First-principles data

[r2SCAN] a-In-Ga-O (cation ratio In:Ga = 1:1), O atom (bonded to 4 In; 3.40 Å from the defect) at interstitial H (charge +1; as a hydroxyl; nearest metals Ga at 2.4 Å, In at 2.7 Å, Ga at 3.0 Å, Ga at 3.0 Å and In at 3.1 Å) (remark: not checked against measurements; a learned potential made the glass; without the cell's charged background, about 0.2 eV higher per unit of positive charge; with the core hole its sign may differ): initial-state O 1s binding energy relative to the average for oxygen in the defect-free film = -0.01 eV, initial-state O 1s core-level binding energy shift relative to the same atom in the defect-free structure = 0.25 eV
[r2SCAN] low-density non-crystalline InGaZnO4 (mass density 5.24 g/cm³), O atom (bonded to 1 Ga and 2 Zn; 3.40 Å from the defect) at an O vacancy holding one H (charge -1; as H on metal; the missing O was bonded to 2 Ga and 2 Zn; nearest metals Ga at 1.8 Å, Zn at 2.5 Å, Ga at 2.9 Å, In at 3.3 Å and Zn at 3.5 Å) (remark: not checked against measurements; a learned potential made the glass; it may ionize in a larger cell; metals trap two of the electrons, and in HSE06 such forms are almost never as stable as charge +1; includes a lasting rearrangement of the glass; without the cell's charged background, about 0.2 eV higher per unit of positive charge; with the core hole its sign may differ): initial-state O 1s binding energy relative to the average for oxygen in the defect-free film = -0.47 eV, initial-state O 1s core-level binding energy shift relative to the same atom in the defect-free structure = 0.04 eV
[r2SCAN] amorphous In-Ga-Zn oxide (In:Ga:Zn = 5:1:3), O atom (bonded to 2 In and 2 Zn; to 1 In and 2 Zn without the defect; 3.79 Å from the defect) at an O vacancy (charge 0; the missing O was bonded to 4 In; nearest metals In at 1.7 Å, In at 1.9 Å, In at 2.1 Å, In at 2.6 Å and Zn at 3.2 Å) (remark: not checked against measurements; a learned potential made the glass; it may ionize in a larger cell; with the core hole its sign may differ): initial-state O 1s binding energy relative to the average for oxygen in the defect-free film = -0.04 eV, initial-state O 1s core-level binding energy shift relative to the same atom in the defect-free structure = 0.31 eV
[r2SCAN] amorphous In-Zn oxide (In:Zn = 1:3), O atom (bonded to 2 In and 2 Zn; to 1 In and 3 Zn without the defect; 2.62 Å from the defect) at an O vacancy (charge +2; the missing O was bonded to 2 In and 2 Zn; nearest metals In at 2.2 Å, Zn at 2.5 Å, Zn at 2.5 Å, In at 2.7 Å and In at 3.2 Å) (remark: not checked against measurements; a learned potential made the glass; without the cell's charged background, about 0.2 eV higher per unit of positive charge; with the core hole its sign may differ): initial-state O 1s binding energy relative to the average for oxygen in the defect-free film = 0.34 eV, initial-state O 1s core-level binding energy shift relative to the same atom in the defect-free structure = -0.05 eV
[r2SCAN] a-Ga-Zn-O (cation ratio Ga:Zn = 2:1), O atom (bonded to 2 Ga and 1 Zn; 3.21 Å from the defect) at interstitial H (charge -1; as H on metal; nearest metals Zn at 1.6 Å, Zn at 1.7 Å, Zn at 2.4 Å, Zn at 2.8 Å and Ga at 3.5 Å) (remark: not checked against measurements; a learned potential made the glass; usually not the lowest form at this charge; includes a lasting rearrangement of the glass; without the cell's charged background, about 0.2 eV higher per unit of positive charge; with the core hole its sign may differ): initial-state O 1s binding energy relative to the average for oxygen in the defect-free film = 0.23 eV, initial-state O 1s core-level binding energy shift relative to the same atom in the defect-free structure = -0.01 eV
[r2SCAN] amorphous mixed oxide of indium, gallium and zinc in the atomic proportions 1:1:2, O atom (bonded to 1 In and 3 Zn; 2.80 Å from the defect) at interstitial H (charge -1; as H on metal; nearest metals Zn at 1.8 Å, In at 1.9 Å, Zn at 2.9 Å, Ga at 3.0 Å and Zn at 3.2 Å) (remark: not checked against measurements; a learned potential made the glass; usually not the lowest form at this charge; without the cell's charged background, about 0.2 eV higher per unit of positive charge; with the core hole its sign may differ): initial-state O 1s binding energy relative to the average for oxygen in the defect-free film = -0.34 eV, initial-state O 1s core-level binding energy shift relative to the same atom in the defect-free structure = -0.21 eV
[r2SCAN] a-In-Zn-O (cation ratio In:Zn = 2:1), O atom (bonded to 4 In; 3.03 Å from the defect) at an O vacancy holding two H (charge +2; as one H on metal and a hydroxyl; the missing O was bonded to 4 In; nearest metals In at 2.1 Å, In at 2.2 Å, In at 2.7 Å, In at 3.1 Å and In at 3.5 Å) (remark: not checked against measurements; a learned potential made the glass; without the cell's charged background, about 0.2 eV higher per unit of positive charge; with the core hole its sign may differ): initial-state O 1s binding energy relative to the average for oxygen in the defect-free film = 0.45 eV, initial-state O 1s core-level binding energy shift relative to the same atom in the defect-free structure = -0.01 eV
[r2SCAN] amorphous In-Ga-Zn oxide (In:Ga:Zn = 1:1:4), O atom (bonded to 1 Ga and 2 Zn; 3.66 Å from the defect) at an O vacancy (charge +2; the missing O was bonded to 1 In and 3 Zn; nearest metals Zn at 1.9 Å, Zn at 2.1 Å, In at 2.2 Å, Zn at 2.5 Å and Zn at 3.6 Å) (remark: not checked against measurements; a learned potential made the glass; without the cell's charged background, about 0.2 eV higher per unit of positive charge; with the core hole its sign may differ): initial-state O 1s binding energy relative to the average for oxygen in the defect-free film = -0.22 eV, initial-state O 1s core-level binding energy shift relative to the same atom in the defect-free structure = -0.02 eV
[r2SCAN] a-Ga-Zn-O (cation ratio Ga:Zn = 1:2), O atom (bonded to 4 Zn; 3.82 Å from the defect) at an O vacancy holding two H (charge +2; as one H on metal and a hydroxyl; the missing O was bonded to 2 Ga and 1 Zn; nearest metals Ga at 1.8 Å, Ga at 1.9 Å, Zn at 2.3 Å, Zn at 2.7 Å and Zn at 3.6 Å) (remark: not checked against measurements; a learned potential made the glass; without the cell's charged background, about 0.2 eV higher per unit of positive charge; with the core hole its sign may differ): initial-state O 1s binding energy relative to the average for oxygen in the defect-free film = 0.25 eV, initial-state O 1s core-level binding energy shift relative to the same atom in the defect-free structure = 0.31 eV
[r2SCAN] amorphous In-Ga-Zn oxide (In:Ga:Zn = 1:2:1), O atom (bonded to 2 Ga and 1 Zn; to 1 In, 2 Ga and 1 Zn without the defect; 2.02 Å from the defect) at interstitial H (charge -1; as a hydroxyl; nearest metals Ga at 2.4 Å, Zn at 2.5 Å, Zn at 2.5 Å, In at 2.6 Å and Ga at 2.8 Å) (remark: not checked against measurements; a learned potential made the glass; metals trap two of the electrons, and in HSE06 such forms are almost never as stable as charge +1; without the cell's charged background, about 0.2 eV higher per unit of positive charge; with the core hole its sign may differ): initial-state O 1s binding energy relative to the average for oxygen in the defect-free film = 0.21 eV, initial-state O 1s core-level binding energy shift relative to the same atom in the defect-free structure = -0.21 eV
[r2SCAN] amorphous Ga2O3, O atom (of a hydroxyl; neighbours Ga at 1.87 Å (which has 4 O), Ga at 1.95 Å (5 O); H at 1.002 Å; 1.0 Å from the defect) at interstitial H (charge +1; as a hydroxyl; nearest metals Ga at 2.4 Å, Ga at 2.4 Å, Ga at 2.7 Å, Ga at 2.7 Å and Ga at 2.7 Å) (remark: not checked against measurements; a learned potential made the glass; without the cell's charged background, about 0.2 eV higher per unit of positive charge; with the core hole its sign may differ): initial-state O 1s binding energy relative to the average for oxygen in the defect-free film = 0.52 eV, initial-state O 1s core-level binding energy shift relative to the same atom in the defect-free structure = 1.15 eV
[r2SCAN] amorphous In-Ga-Zn oxide (In:Ga:Zn = 4:1:1), O atom (bonded to 3 In and 1 Ga; 3.58 Å from the defect) at an O vacancy (charge 0; the missing O was bonded to 4 In; nearest metals In at 1.6 Å, In at 2.0 Å, In at 2.2 Å, In at 2.6 Å and Ga at 3.7 Å) (remark: not checked against measurements; a learned potential made the glass; it may ionize in a larger cell; with the core hole its sign may differ): initial-state O 1s binding energy relative to the average for oxygen in the defect-free film = -0.06 eV, initial-state O 1s core-level binding energy shift relative to the same atom in the defect-free structure = 0.06 eV
[r2SCAN] amorphous mixed oxide of indium, gallium and zinc in the atomic proportions 1:3:6, O atom (bonded to 4 Zn; 3.16 Å from the defect) at an O vacancy holding one H (charge -1; as H on metal; the missing O was bonded to 1 Ga and 3 Zn; nearest metals Ga at 1.8 Å, Zn at 1.9 Å, Zn at 2.2 Å, Zn at 2.6 Å and Zn at 3.3 Å) (remark: not checked against measurements; a learned potential made the glass; metals trap two of the electrons, and in HSE06 such forms are almost never as stable as charge +1; without the cell's charged background, about 0.2 eV higher per unit of positive charge; with the core hole its sign may differ): initial-state O 1s binding energy relative to the average for oxygen in the defect-free film = -0.07 eV, initial-state O 1s core-level binding energy shift relative to the same atom in the defect-free structure = 0.24 eV
[r2SCAN] amorphous mixed oxide of indium, gallium and zinc in the atomic proportions 3:1:2, O atom (neighbours Zn at 1.85 Å (which has 4 O), In at 2.05 Å (4 O), In at 2.14 Å (6 O); 3.28 Å from the defect) at an O vacancy holding one H (charge +1; as H on metal; the missing O was bonded to 2 In and 1 Ga; nearest metals In at 2.0 Å, In at 2.4 Å, Ga at 2.4 Å, Ga at 3.2 Å and Zn at 3.5 Å) (remark: not checked against measurements; a learned potential made the glass; without the cell's charged background, about 0.2 eV higher per unit of positive charge; with the core hole its sign may differ): initial-state O 1s binding energy relative to the average for oxygen in the defect-free film = -0.46 eV, initial-state O 1s core-level binding energy shift relative to the same atom in the defect-free structure = -0.45 eV
[r2SCAN] amorphous mixed oxide of indium, gallium and zinc in the atomic proportions 2:2:1, O atom (bonded to 2 In, 1 Ga and 1 Zn; to 1 In, 1 Ga and 1 Zn without the defect; 3.45 Å from the defect) at interstitial H (charge +1; as a hydroxyl; nearest metals Ga at 2.4 Å, Zn at 2.5 Å, Ga at 2.5 Å, Ga at 2.8 Å and In at 2.9 Å) (remark: not checked against measurements; a learned potential made the glass; includes a lasting rearrangement of the glass; without the cell's charged background, about 0.2 eV higher per unit of positive charge; with the core hole its sign may differ): initial-state O 1s binding energy relative to the average for oxygen in the defect-free film = 0.09 eV, initial-state O 1s core-level binding energy shift relative to the same atom in the defect-free structure = 0.81 eV
[r2SCAN] amorphous mixed oxide of indium, gallium and zinc in the atomic proportions 5:1:6, O atom (bonded to 1 In, 1 Ga and 2 Zn; 2.98 Å from the defect) at interstitial H (charge -1; as H on metal; nearest metals Zn at 1.7 Å, In at 2.0 Å, In at 2.6 Å, Zn at 3.0 Å and Ga at 3.1 Å) (remark: not checked against measurements; a learned potential made the glass; usually not the lowest form at this charge; without the cell's charged background, about 0.2 eV higher per unit of positive charge; with the core hole its sign may differ): initial-state O 1s binding energy relative to the average for oxygen in the defect-free film = 0.14 eV, initial-state O 1s core-level binding energy shift relative to the same atom in the defect-free structure = -0.17 eV